First-principles data

| Compound | Space group | Case | Method | Remark | Result |
|---|---|---|---|---|---|
| silicon | - | Au<sub>Si</sub>-F<sub>i</sub> pair, total spin moment of 1 μB in the +1 charge state and 2 μB in the 0 charge state | DD-r2SCAN | it has rearranged away from the named sites; the spin is unsure; such barriers missed their lab check, and real ones can be far lower | Marcus activation energy for electron capture by the defect in charge state +1 1.27 eV; ΔE<sub>b</sub> for h⁺ capture (Marcus), initial charge state 0 0.15 eV |
| diamond (carbon) | - | v<sub>C</sub> center, total spin moment of 3 μB in the -1 charge state and 2 μB in the -2 charge state | HSE06 | such barriers missed their lab check, and real ones can be far lower | Marcus activation energy for electron capture by the defect in charge state -1 0.44 eV |
| β-Ga2O3 | C2/m | Te on O's site, on the O site with 4 Ga neighbours at a mean 2.01 Å, net spin 0 μB at charge +6 and 1 μB at charge +5, in a metastable form at charge +5 | DD-r2SCAN | it has rearranged away from the named sites; the same atoms are lower as another defect; one charge is never the lowest (negative U); an unsure charge correction; one vibration describes it poorly; the host also self-traps holes; from an extrapolated curve; such barriers missed their lab check, and real ones can be far lower | ΔE<sub>b</sub> for h⁺ capture (Marcus), initial charge state +5 0.04 eV |
| α-quartz silica | - | Pt<sub>Si</sub> center, total spin moment of 2 μB in the 0 charge state and 1 μB in the -1 charge state | r2SCAN | one vibration describes it poorly; such barriers missed their lab check, and real ones can be far lower | Marcus activation energy for electron capture by the defect in charge state 0 2.22 eV; classical hole trapping barrier from configuration-coordinate potential energy curves, defect charge -1 before capture 1.74 eV; ΔE<sub>b</sub> for h⁺ capture (Marcus), initial charge state -1 0.85 eV |
| zinc-blende Si<sub>0.5</sub>Ge<sub>0.5</sub> | - | B<sub>Ge</sub>-v<sub>Si</sub> pair, atomically ordered alloy, net magnetization 0 μB/cell (q = +1), 1 μB/cell (q = 0) | DD-r2SCAN | the carrier changes its orbital on the way; such barriers missed their lab check, and real ones can be far lower | Marcus activation energy for electron capture by the defect in charge state +1 2.03 eV; classical hole trapping barrier from configuration-coordinate potential energy curves, defect charge 0 before capture 0.00 eV; ΔE<sub>b</sub> for h⁺ capture (Marcus), initial charge state 0 0.00 eV |
| c-indium oxide | - | Li<sub>In</sub> center, 6-coordinate In site, mean In–O bond length 2.19 Å, spin-only moments 1 μB (charge +1) and 0 μB (charge 0) | DD-r2SCAN | the same atoms are lower as another defect; the carrier changes its orbital on the way; the host also self-traps holes; such barriers missed their lab check, and real ones can be far lower | ΔE<sub>b</sub> for h⁺ capture (Marcus), initial charge state 0 0.00 eV |
| indium phosphide | - | Ga<sub>P</sub> center, total magnetic moment 0 μB for q = +4 and 1 μB for q = +3, metastable configuration at q = +3 | r2SCAN | it has rearranged away from the named sites; one charge is never the lowest (negative U); other motions may carry the capture; such barriers missed their lab check, and real ones can be far lower | Marcus activation energy for electron capture by the defect in charge state +4 0.51 eV |
| germanium | - | Rh<sub>Ge</sub> center, total spin moment of 0 μB in the +1 charge state and 1 μB in the 0 charge state | HSE06 | the carrier changes its orbital on the way; such barriers missed their lab check, and real ones can be far lower | Marcus activation energy for electron capture by the defect in charge state +1 0.41 eV; ΔE<sub>b</sub> for h⁺ capture (Marcus), initial charge state 0 0.07 eV |
| wurtzite AlN | P63mc | Cd on Al's site, net spin 1 μB at charge 0 and 0 μB at charge -1 | DD-r2SCAN | such barriers missed their lab check, and real ones can be far lower | ΔE<sub>b</sub> for h⁺ capture (Marcus), initial charge state -1 0.26 eV |
| monoclinic IGZO | P2/m | v<sub>Ga</sub>-v<sub>O</sub> pair, cation-ordered structure, O site coordinated by 2 Ga + 2 Zn (mean distance 1.99 Å), total magnetic moment 2 μB for q = +1 and 1 μB for q = 0 | HSE06 | one charge is never the lowest (negative U); the carrier changes its orbital on the way; such barriers missed their lab check, and real ones can be far lower | Marcus activation energy for electron capture by the defect in charge state +1 0.34 eV; classical hole trapping barrier from configuration-coordinate potential energy curves, defect charge 0 before capture 0.00 eV; ΔE<sub>b</sub> for h⁺ capture (Marcus), initial charge state 0 0.00 eV |
| monoclinic hafnium oxide | P2<sub>1</sub>/c | Na<sub>Hf</sub> center, total magnetic moment 1 μB for q = 0 and 0 μB for q = -1, metastable configuration at q = -1 | HISS | one vibration describes it poorly; the host also self-traps holes; such barriers missed their lab check, and real ones can be far lower | ΔE<sub>b</sub> for h⁺ capture (Marcus), initial charge state -1 0.01 eV |
| 4H-silicon carbide | - | Ir<sub>i</sub> center, total magnetic moment 1 μB for q = +2 and 0 μB for q = +1, metastable configuration at q = +1 | DD-r2SCAN | one charge is never the lowest (negative U); a lower electronic state was found; other motions may carry the capture; such barriers missed their lab check, and real ones can be far lower | Marcus activation energy for electron capture by the defect in charge state +2 0.36 eV |
| α-Al2O3 | R-3c | Rh on Al's site, net spin 0 μB at charge 0 and 1 μB at charge -1 | r2SCAN | such barriers missed their lab check, and real ones can be far lower | Marcus activation energy for electron capture by the defect in charge state 0 0.17 eV; classical hole trapping barrier from configuration-coordinate potential energy curves, defect charge -1 before capture 2.21 eV; ΔE<sub>b</sub> for h⁺ capture (Marcus), initial charge state -1 1.69 eV |
| wurtzite GaN | P63mc | interstitial Ga, net spin 1 μB at charge +2 and 0 μB at charge +1 | r2SCAN | one vibration describes it poorly; such barriers missed their lab check, and real ones can be far lower | Marcus activation energy for electron capture by the defect in charge state +2 0.00 eV; classical hole trapping barrier from configuration-coordinate potential energy curves, defect charge +1 before capture 0.18 eV; ΔE<sub>b</sub> for h⁺ capture (Marcus), initial charge state +1 0.14 eV |
| β-silicon nitride | P6<sub>3</sub>/m | H<sub>i</sub>-O<sub>i</sub> pair, total magnetic moment 1 μB for q = 0 and 0 μB for q = -1, metastable configuration at q = -1 | r2SCAN | one charge is never the lowest (negative U); from an extrapolated curve; such barriers missed their lab check, and real ones can be far lower | Marcus activation energy for electron capture by the defect in charge state 0 1.87 eV; classical hole trapping barrier from configuration-coordinate potential energy curves, defect charge -1 before capture 0.02 eV; ΔE<sub>b</sub> for h⁺ capture (Marcus), initial charge state -1 0.03 eV |
| monoclinic zirconia | - | Ru<sub>Zr</sub> center, total magnetic moment 1 μB for q = -3 and 0 μB for q = -4, metastable configuration at q = -3 | HSE06 | one charge is never the lowest (negative U); a lower electronic state was found; the carrier changes its orbital on the way; one vibration describes it poorly; the host also self-traps holes; such barriers missed their lab check, and real ones can be far lower | ΔE<sub>b</sub> for h⁺ capture (Marcus), initial charge state -4 1.40 eV |
| A-lanthanum oxide | - | v<sub>O</sub> center, on O bonded to 6 La at 2.73 Å on average, magnetization 0 μB per cell at charge +2 and 1 μB per cell at charge +1, not the lowest-energy form at charge +2 | HISS | such barriers missed their lab check, and real ones can be far lower | Marcus activation energy for electron capture by the defect in charge state +2 0.44 eV |